{"formula": "monoclinic Ba2SrTi3O9", "sg": "Cm, no. 8", "xc": "r2SCAN", "remark": "doubtful", "orientationally averaged effective hole mass (harmonic average) [m_0]": 1.216}
{"formula": "orthorhombic ordered CoZnSn0.5Ge0.5", "sg": "Amm2, no. 38", "xc": "PBEsol+DMFT", "largest paramagnetic-state d-shell local moment at long times [Bohr magnetons]": 0.155, "instantaneous d-shell moment (maximum over sites) [Bohr magnetons]": 1.339, "quasiparticle mass renormalisation": 1.295}
{"formula": "tetragonal Co5Al4", "sg": "I4/mmm, no. 139", "case": "(001)-plane biaxial strain: -4.5%", "xc": "LDA", "DOS near E_F (about ±0.2 eV) [states/eV per atom]": 1.175, "spin polarisation in the vicinity of the Fermi level [%]": -38.72, "maximum site-projected spin moment [Bohr magnetons]": 0.609}
{"formula": "cubic ReCo2Ge", "sg": "Fm-3m, no. 225", "xc": "PBEsol", "atomic volume [Å^3/atom]": 12.2}
{"formula": "orthorhombic ordered Sr0.5Ca0.5MgZnGe2", "sg": "C222, no. 21", "case": "[001] axis strained by +2%, remaining dimensions unchanged", "xc": "r2SCAN", "remark": "doubtful", "DOS near E_F (about ±0.2 eV) [states/eV per atom]": 0.235}
{"formula": "triclinic Ag2ZnBr2I2", "sg": "P1, no. 1", "xc": "HSE06", "atomic volume [Å^3/atom]": 34.4}
{"formula": "tetragonal AgCu3Zn4", "sg": "P4/mmm, no. 123", "case": "-1.5% strain applied along the [001] axis", "xc": "r2SCAN", "unit cell dimension a [angstrom]": 3.998, "lattice parameter c [angstrom]": 6.613, "ρ [g/cc]": 8.799, "average nearest-neighbour interatomic distance [angstrom]": 2.563, "maximum distance from Ag to its first-shell neighbors [angstrom]": 2.827}
{"formula": "Hf2NiSi2", "sg": "C2/m", "case": "+1.2% biaxial strain in the (001) plane", "xc": "HSE12s", "atomic volume [Å^3/atom]": 15.7}
{"formula": "rhombohedral GeBr3", "sg": "R-3, no. 148", "xc": "HSE06+D3", "unit cell dimension a [angstrom]": 6.879, "lattice parameter c [angstrom]": 22.61, "ρ [g/cc]": 3.359, "average nearest-neighbour interatomic distance [angstrom]": 2.285}
{"formula": "tetragonal Y2Pb", "sg": "P4/nmm, no. 129", "xc": "PBEsol", "bulk modulus B [GPa]": 59}
{"formula": "tetragonal CsFe2As2", "sg": "I4/mmm, no. 139", "xc": "PET-OMat-S (machine-learned potential)", "atomic volume [Å^3/atom]": 22.4}
{"formula": "tetragonal CuCd2GaS4", "sg": "I-42m, no. 121", "case": "-0.5% strain applied along the [001] axis", "xc": "PBEsol", "calculated bandgap [eV]": 0.59}
{"formula": "tetragonal YAu2Al2", "sg": "I4/mmm, no. 139", "xc": "r2SCAN", "remark": "doubtful: the k-mesh, or the interpolation on it, may be too coarse", "unit cell dimension a [angstrom]": 4.129, "lattice parameter c [angstrom]": 11.53}
{"formula": "stannite Cu2CdSnS4", "sg": "I-42m", "xc": "SOGGA", "atomic volume [Å^3/atom]": 20.5}
{"formula": "Co6HfZr2Si6", "sg": "C2/m", "case": "+5.4% shear strain between [010] and [001]", "xc": "PBEsol", "DOS near E_F (about ±0.4 eV) [states/eV per atom]": 0.589, "E_strain [meV atom⁻¹]": 17.14, "τ [GPa]": 7.729}
{"formula": "V5MnFe4", "sg": "P4/mmm", "case": "+1.5% biaxial strain in the (001) plane", "xc": "MGGAC", "remark": "doubtful", "DOS near E_F (about ±0.2 eV) [states/eV per atom]": 0.805, "spin polarisation in the vicinity of the Fermi level [%]": 34.23, "maximum site-projected spin moment [Bohr magnetons]": 2.067}
{"formula": "rhombohedral CdTl4P4Se", "sg": "R3m, no. 160", "xc": "PET-MAD-S 1.6 (machine-learned potential)", "C44 [GPa]": 16.79, "Poisson's ratio from the Hill-averaged bulk and shear moduli": 0.325, "polycrystalline longitudinal sound velocity [km/s]": 3.458, "polycrystalline shear wave velocity [km/s]": 1.762, "θ_D from the mean sound velocity [K]": 193.8}
{"formula": "monoclinic PbGe2SeTe2", "sg": "Cm, no. 8", "xc": "r2SCAN", "atomic volume [Å^3/atom]": 29.1}
{"formula": "tetragonal Co2IrNi3Ga2", "sg": "P-4m2, no. 115", "case": "(001)-plane biaxial strain: +1.5%", "xc": "PBEsol+SOC", "magnetization M [μB/atom]": 0.53}
{"formula": "hexagonal LaLi3Al2", "sg": "P6/mmm, no. 191", "case": "-0.5% strain applied along the [11-20] axis", "xc": "sX-LDA", "remark": "doubtful: the cells may differ in a second way, such as a distortion that only some of them made, so their differences needn't come from the stated change", "DOS near E_F (about ±0.2 eV) [states/eV per atom]": 0.728}
{"formula": "monoclinic PbTiGe2O7", "sg": "C2, no. 5", "xc": "HSE06", "calculated direct band gap [eV]": 3.784}
{"formula": "cubic TaB12", "sg": "Fm-3m, no. 225", "xc": "BEEF-vdW", "DOS near E_F (about ±0.4 eV) [states/eV per atom]": 0.128, "Hill-averaged shear modulus G_H [GPa]": 178.4, "isotropic Young's modulus in the Voigt–Reuss–Hill (VRH) scheme [GPa]": 430.3, "C11 [GPa]": 391.8, "C12 [GPa]": 169.8, "C44 [GPa]": 245.3}
{"formula": "monoclinic C14H24Ge2", "sg": "C2/m, no. 12", "xc": "rVV10", "atomic volume [Å^3/atom]": 9.7}
{"formula": "rhombohedral W2ZnC", "sg": "R-3m, no. 166", "xc": "mBEEF", "DOS near E_F (about ±0.2 eV) [states/eV per atom]": 0.460, "average Fermi velocity [10⁵ m/s]": 4.243}
{"formula": "Cd8SeTe7", "sg": "R3m", "xc": "r2SCAN", "formation energy from the elements [eV atom⁻¹]": -0.58}
{"formula": "rhombohedral Ti2Te3", "sg": "R-3, no. 148", "case": "(10-10)-plane biaxial strain: -1.5%", "xc": "r2SCAN", "DOS near E_F (about ±0.2 eV) [states/eV per atom]": 0.672, "E_strain [meV atom⁻¹]": 4.076, "mean in-plane stress σ_∥ (positive = tensile) [GPa]": -1.770}
{"formula": "Ti6Fe2Co3Ir", "sg": "I4mm", "case": "-4.5% biaxial strain in the (110) plane", "xc": "r2SCAN", "DOS near E_F (about ±0.4 eV) [states/eV per atom]": 0.584, "spin polarisation in the vicinity of the Fermi level [%]": 51.93, "maximum site-projected spin moment [Bohr magnetons]": 1.404}
{"formula": "tetragonal ordered Cd0.8Zn0.2Se", "sg": "I-4, no. 82", "case": "(001)-plane biaxial strain: -2.4%", "xc": "SevenNet-l3i5+D3(BJ) (machine-learned potential)", "E_strain [meV atom⁻¹]": 4.002, "mean in-plane stress σ_∥ (positive = tensile) [GPa]": -0.987}
{"formula": "orthorhombic HOF", "sg": "P2_12_12_1, no. 19", "xc": "HSE06+D3", "atomic volume [Å^3/atom]": 10.1}
{"formula": "InAl2As3", "sg": "Imm2", "case": "-1% uniaxial strain along [001]", "xc": "r2SCAN", "remark": "doubtful", "m_e* [m_0]": 0.10}
{"formula": "KAgC2", "sg": "P42/mmc", "xc": "LDA", "atomic volume [Å^3/atom]": 22.3}
{"formula": "trigonal ScBi3Sb2Te9", "sg": "P3m1, no. 156", "case": "+1% strain applied along the [11-20] axis", "xc": "HSE06+D3", "unit cell dimension a [angstrom]": 4.299, "lattice parameter c [angstrom]": 30.87, "ρ [g/cc]": 6.894, "average nearest-neighbour interatomic distance [angstrom]": 3.014, "shortest Te–neighbor distance in the first coordination shell [angstrom]": 2.868, "maximum distance from Te to its first-shell neighbors [angstrom]": 3.289}